DFT results

r²SCAN+rVV10 gives Sr3SbBO3 (P63/mmc) a formation enthalpy of -2.62 eV/atom.
r²SCAN predicts that MnRhAs (P-62m) has a total magnetic moment per atom of 0.00 μ_B/atom.
r²SCAN predicts that NdNi2SnSb (P4/nmm) has a formation enthalpy of -0.67 eV/atom.
r²SCAN+rVV10 predicts that YSb2O4Cl (P4/mmm) has a formation enthalpy of -2.28 eV/atom.
r²SCAN predicts that PrPtGeSi2 (Imm2) has a mean atomic volume of 18.7 Å³ per atom.
r²SCAN gives Mg2NiSi (P63/mmc) a mean atomic volume of 15.6 Å³ per atom.
r²SCAN predicts that LaThAu2 (Amm2) has a ρ of 11.73 g/cm^3, an energy above the convex hull of competing phases of 17 meV per atom, a cohesive energy (E_coh) of 4.95 eV/atom and a DOS at EF of 0.85 per eV per atom.
r²SCAN gives LuPtIn (P-62m) a ρ of 12.93 g/cm^3, an energy above the convex hull of competing phases of -59 meV per atom, a cohesive energy (E_coh) of 5.22 eV/atom and a DOS at EF of 0.67 per eV per atom.
HSE06 gives BeCo2O4 (P63mc) a theoretical band gap Eg of 3.89 eV.
VASP (PBEsol with hybrid band edges) gives annealed Ga-doped Ge (Ga content 10^20.15 cm⁻³, growth temperature 520 °C, hydrogen pressure during growth 10^−1 bar, annealing temperature 300 °C) a log₁₀(p/cm⁻³) of 20.15, a log10(compensating charge concentration [cm^-3]) of 12.14 and a μ − μ_sat of -0.0761 eV.
Our DFT code (PBEsol) predicts that Si: the Si(001) surface with 1 As, 2 B and 2 H added, structure 65bef8 has an E − E_start of -0.84 eV.
r²SCAN+rVV10 predicts that PbAl(OH)2F3 (P-1) has a formation enthalpy of -2.47 eV/atom.